Calculated properties

Compound	Case	Method	Remark	Log10 of the desorption rate constant in s⁻¹ (200 °C)	Log10 of the desorption rate constant in s⁻¹ (300 °C)	Log10 of the desorption rate constant in s⁻¹ (400 °C)
HiPr-amd adsorbed on Al/Cu-terminated θ-CuAl2(101)	HiPr-amd: N,N'-diisopropylacetamidine	detailed balance with unit sticking on r²SCAN+rVV10//rev-vdW-DF2	the same calculation in rev-vdW-DF2 missed its lab check on binding energies	1.6	4.6	6.6